Simulation summary

At the PBEsol at r2SCAN's lattice level, the Vac_Hf–P_Si pair in hafnon (HfSiO4) (-3 charge state, C_2v configuration) shows an average distance between the defect P atom and 2 neighboring O atoms of 1.506 Å.